First-principles data

formula & space group & case & theory & result \\
\hline
Al$_{3}$Ga$_{3}$Sb$_{2}$PAs$_{3}$ (010) surface & Cm & 18.4 Å slab & DFT-r2SCAN & γ$_{surf}$ 0.67 J m-2 \\
ZrRu3C & Pm-3m & Y substituting for Zr, 1 in 8 & OFR2 & D(E) averaged from about 0.4 eV below to about 0.4 eV above E$_{F}$ 0.351 states/eV per atom \\